hexagonal La₂O₃(0001) hydroxylated to 10.0 OH groups/nm², N atom (in C12H29N3Ta; bonded to 2 C and Ta; one of 2 alike) of the adsorbed product of the step O-H* + Ta(NtBu)(NEt2)3 → O-Ta(NtBu)(NEt2)2* + HNEt2, adsorbate coverage of 0.83 per nm²
functional: r2SCAN ΔSCF on r2SCAN+rVV10 geometries
remark: not checked against measurements; one of several forms of this termination; the surface is metastable, as it has a lower form; the product may have lower forms; a little less sure, as it converged slowly
core-level N 1s binding-energy shift relative to N bonded to 2 C and Ta in gaseous Ta(NtBu)(NEt2)3: -1.58 eV
final-state (screening) part of the N 1s shift (relative to N bonded to 2 C and Ta in gaseous Ta(NtBu)(NEt2)3): -0.81 eV

V_O–F complex near the Al₂O₃/4H-SiC(0001) interface, 0.8 Å into the a-Al₂O₃ from interface 1, (0001) Si face of 4H-SiC in contact with Al₂O₃
functional: HISS
remark: one site in one model; includes a wider rearrangement of the stack; not checked against measurements
F binding energy at fixed charge state q = 0 (free-atom reference, positive = bound): 4.28 eV
F binding energy relative to the gas-phase atom (positive when bound, E_F midway between the VBM and CBM of 4H-SiC): 6.43 eV
BE w.r.t. free F atom (positive = bound, E_F at 4H-SiC CB edge): 5.35 eV

the gas-phase dissociative ionization e⁻ + WCl5(NEt2) → WCl5⁺ + NEt2 + 2 e⁻
functional: B2GP-PLYP-D3(BJ)//ωB97X-D3(BJ)
remark: not checked against measurements
thermochemical threshold at 0 K: 10.99 eV

cubic Nb (space group Im3̄m), Fᵢ, in equilibrium with HF and H₂ at 1 bar each, compound phases excluded
functional: DFT-r2SCAN
remark: not checked against measurements
log10 of the fluorine solubility (atoms per host atom) at 100 °C: -9.7
log10 of the fluorine solubility (atoms per host atom) at 400 °C: -7.1
log10 of the fluorine solubility (atoms per host atom) at 800 °C: -5.8

gaseous NiMe2(cod)⁺, doublet, rearranged, cation of: (1,5-cyclooctadiene)dimethylnickel
functional: ωB97X-D3(BJ)
E_ZPE: 7.087 eV

4H-SiC (space group P63mc), Mg on Si's site next to Si on C's site, 4H polytype, charge +1, spin 1/2, on the hexagonal site of Si and the quasi-cubic site of C, about Cs symmetry, nucleus: C with 4 Si at 1.86 to 1.90 Å, 3.44 Å from the atom with the most spin, mean of 2 alike
functional: PBEsol on HSE06 geometries
remark: this charge is never the stable one
A_iso(¹³C): 5.61 MHz
dipolar ¹³C hyperfine coupling constant T (A∥ = a_iso + 2T): 2.37 MHz
net unpaired spin inside the atomic Voronoi polyhedron: 0.021 electrons

the reaction RuO(CH2CHCHCH2)* → Ru(CH2CHCHCH2)* + O* on Ru(10-15) precovered with 8.9 O per nm², 1.35 nm² cell
functional: rev-vdW-DF2
remark: this method missed its lab check on clean surfaces' barriers; the layer rearranges into a higher form than its reference, and a lower one may exist; the search may have missed a lower arrangement of the layer
reaction barrier measured from the adsorbed reactant: 1.25 eV
E_a,rev (from separately adsorbed products): 1.35 eV

gaseous ZnCl(Me-amd), name: chloro(N,N'-dimethylacetamidinato)zinc
functional: binary-encounter-Bethe (BEB) theory on G0W0 levels//ωB97X-D3(BJ)
remark: not checked against measurements
ionization rate constant K_iz for Maxwellian electrons at T_e = 2 eV: 6e-16 m³/s
ionization rate constant K_iz for Maxwellian electrons at T_e = 3 eV: 4.4e-15 m³/s
ionization rate constant K_iz for Maxwellian electrons at T_e = 5 eV: 2.7e-14 m³/s
ionization rate constant K_iz for Maxwellian electrons at T_e = 10 eV: 1.4e-13 m³/s

monoclinic HfO₂ (space group P2₁/c), (N_{O}–Ta_{Hf}) defect complex, global-minimum configuration found for each charge state
functional: DFT-HSE06
remark: its two charges lie on unlike sites or axes; not checked against measurements
(0/1−) charge transition level above the VBM: 5.03 eV
rate of change with pressure of E_T − E_V for the (0/-1) level: 17 meV/GPa
pressure derivative of the (0/-1) level depth below the conduction-band minimum: -16 meV/GPa

amorphous 2:3:1 indium-gallium-zinc oxide, Ga atom (bonded to 5 O at 1.86 to 2.12 Å), defect-free, melt-quenched sample 8
functional: r2SCAN with semicore states
remark: such values missed their lab check; a learned potential made the glass
⁷¹Ga quadrupole coupling constant (C_Q): 24.0 MHz

amorphous HfO₂ film on amorphous InGaZnO₄, O vacancy with added 2 H (charge +2; 5.1 Å into the amorphous InGaZnO4 from the interface; nearest its centre are H at 1.3 Å, H at 1.4 Å and O at 1.8 Å) in a stack
functional: PBEsol on HSE06 geometries
remark: atoms' shifts narrowly missed their lab check; one small model of the interface; includes a wider rearrangement of the stack; the passivant doesn't stay bonded at the defect
initial-state ΔBE(O 1s) due to the defect (single atom, higher ΔBE of 2 site types 4.1 Å from defect center): 1.10 eV

Cl loss from AlCl₃* to give AlCl₂* and Cl* on the Al-terminated (001) facet of θ-CuAl₂ already covered by 6.8 I adatoms per nm², periodic surface cell of 1.46 square nanometres
functional: RPBE//rev-vdW-DF2
remark: the saddle has no imaginary mode on a rigid slab; the surface itself rearranges; the layer rearranges into a higher form than its reference, and a lower one may exist; it binds differently on the clean surface
transition-state energy relative to that on the clean surface, both referenced to the gas phase: 2.72 eV